First-principles data

Hg2As3Br [C2/c] was studied in r²SCAN+rVV10, where its field gradient Vzz (Hg) equals -54.8 ×10²¹ V/m², its field gradient's asymmetry (Hg) equals 0.12, its quadrupole coupling size (Hg) equals 513 MHz and its highest NQR line (Hg) equals 257 MHz. A Nb_Zr center in Ruddlesden–Popper Ba3Zr2O7 (in the growth that favours it most) was studied in r²SCAN with HSE06 band edges (remark: further charges may be stable), where its formation energy with Fermi level in mid gap equals -1.48 eV.